Calculated properties

We ran r2SCAN+rVV10 on La<sub>5</sub>Na<sub>3</sub>Cl<sub>18</sub> in P-6 and found that its m<sub>e</sub>* (DOS) is 16 m0, its 300 K effective density of conduction-band states N<sub>C</sub> is 1.7e+21 per cm³, its energy difference between the first and second conduction bands is 0.02 eV, its m<sub>h</sub>* is 8.1 m0, its valence-band density-of-states effective mass is 11 m0 and its valence-band effective DOS at 300 K is 8.9e+20 per cm³. We ran r2SCAN+U on Ba4FeTa10O30 in Imm2 and found that its m<sub>e</sub>* (DOS) is 1.7 m0, its 300 K effective density of conduction-band states N<sub>C</sub> is 5.7e+19 per cm³, its ΔE to next CB (same spin) is 0.25 eV, its separation between the spin-up and spin-down conduction band minima is 0.00 eV, its valence-band density-of-states effective mass is 11 m0 and its valence-band effective DOS at 300 K is 9.5e+20 per cm³. When GdI<sub>2</sub>Cl in C2/m is calculated with r2SCAN+rVV10, the m<sub>e</sub>* (DOS) is 40 m0, the 300 K effective density of conduction-band states N<sub>C</sub> is 6.4e+21 per cm³, the ΔE to next CB (same spin) is 0.02 eV, the m<sub>h</sub>* is 1.3 m0, the intralayer hole effective mass is 1.6 m0 and the valence-band density-of-states effective mass is 1.4 m0. When NpCr<sub>2</sub>Li<sub>3</sub>S<sub>6</sub> in C2/m is calculated with DFT (r2SCAN), the m<sub>e</sub>* (DOS) is 3.0 m0, the 300 K effective density of conduction-band states N<sub>C</sub> is 1.3e+20 per cm³, the ΔE to next CB (same spin) is 0.00 eV, the m<sub>h</sub>* is 4.0 m0, the valence-band density-of-states effective mass is 5.4 m0 and the valence-band effective DOS at 300 K is 3.1e+20 per cm³. When Li3Ni4FeO8 in P-1 is calculated with r2SCAN+U, the m<sub>e</sub>* (DOS) is 2.2 m0, the 300 K effective density of conduction-band states N<sub>C</sub> is 7.9e+19 per cm³, the ΔE to next CB (same spin) is 1.59 eV, the separation between the spin-up and spin-down conduction band minima is 0.20 eV, the m<sub>h</sub>* is 1.7 m0 and the valence-band density-of-states effective mass is 1.1 m0. When Ta<sub>2</sub>Ac<sub>3</sub>N<sub>5</sub>S<sub>2</sub> in I4/mmm is calculated with DFT (r2SCAN), the m<sub>e</sub>* (DOS) is 0.60 m0, the 300 K effective density of conduction-band states N<sub>C</sub> is 1.2e+19 per cm³, the energy difference between the first and second conduction bands is 0.16 eV, the m<sub>h</sub>* is 1.2 m0, the valence-band density-of-states effective mass is 2.7 m0 and the valence-band effective DOS at 300 K is 1.1e+20 per cm³. We ran DFT (r2SCAN) on CuLaTeS in P2<sub>1</sub>/c and found that its m<sub>e</sub>* (DOS) is 0.63 m0, its 300 K effective density of conduction-band states N<sub>C</sub> is 1.3e+19 per cm³, its energy difference between the first and second conduction bands is 0.92 eV, its m<sub>h</sub>* is 0.64 m0, its valence-band density-of-states effective mass is 0.83 m0 and its valence-band effective DOS at 300 K is 1.9e+19 per cm³. When C<sub>13</sub>H<sub>10</sub>BrN<sub>3</sub>O<sub>3</sub> in P-1 is calculated with r2SCAN+rVV10, the m<sub>e</sub>* (DOS) is 6.4 m0, the 300 K effective density of conduction-band states N<sub>C</sub> is 4.1e+20 per cm³, the energy difference between the first and second conduction bands is 0.08 eV, the m<sub>h</sub>* is 2.0 m0, the valence-band density-of-states effective mass is 2.6 m0 and the valence-band effective DOS at 300 K is 1.1e+20 per cm³. We ran r2SCAN+rVV10 on KRbTe in Pnma and found that its m<sub>e</sub>* (DOS) is 0.27 m0, its 300 K effective density of conduction-band states N<sub>C</sub> is 3.5e+18 per cm³, its energy difference between the first and second conduction bands is 0.99 eV, its m<sub>h</sub>* is 3.1 m0, its valence-band density-of-states effective mass is 3.6 m0 and its valence-band effective DOS at 300 K is 1.7e+20 per cm³. We ran DFT (r2SCAN) on BaSiH<sub>6</sub> in R-3m and found that its m<sub>e</sub>* (DOS) is 0.40 m0, its 300 K effective density of conduction-band states N<sub>C</sub> is 6.2e+18 per cm³, its energy difference between the first and second conduction bands is 1.96 eV, its m<sub>h</sub>* is 0.99 m0, its valence-band density-of-states effective mass is 2.0 m0 and its valence-band effective DOS at 300 K is 7.2e+19 per cm³. When Hg<sub>5</sub>KCl<sub>11</sub> in C2/m is calculated with r2SCAN+rVV10, the m<sub>e</sub>* (DOS) is 0.51 m0, the 300 K effective density of conduction-band states N<sub>C</sub> is 9.2e+18 per cm³, the energy difference between the first and second conduction bands is 1.01 eV, the m<sub>h</sub>* is 3.9 m0, the valence-band density-of-states effective mass is 8.2 m0 and the valence-band effective DOS at 300 K is 5.9e+20 per cm³. We ran r2SCAN+rVV10 on LiK<sub>2</sub>Te<sub>2</sub> in C2/m and found that its m<sub>e</sub>* (DOS) is 1.3 m0, its 300 K effective density of conduction-band states N<sub>C</sub> is 3.8e+19 per cm³, its energy difference between the first and second conduction bands is 1.09 eV, its m<sub>h</sub>* is 1.3 m0, its valence-band density-of-states effective mass is 1.9 m0 and its valence-band effective DOS at 300 K is 6.8e+19 per cm³.